We ran rev-vdW-DF2 on cyclo[CH(SiH2)CHCHCHCH] adsorbed on Si-terminated CoSi2(111) and found that its maximum C-C bond length within the adsorbate is 1.54 Å.